Calculated properties

When the band of the O-H stretch of OH bonded to Hf and Si (one mode per cell) at the reacting site after the step Hf-O-H* + Ti(OMe)4 → Hf-O-Ti(OMe)3* + MeOH (earlier: HfCl4 binds at O-H and loses Cl as HCl, then H2O replaces the grafted group's Cl with OH, releasing HCl (three times)) on α-cristobalite SiO2(101) with 4.9 single silanols per nm² (1.6 nm² cell) is calculated with r2SCAN+rVV10 (remark: the product may have lower forms), the mean length of the stretching bonds is 0.969 Å and the Cartesian force constant between the bond's two atoms (along the bond) is 46.7 eV/Å².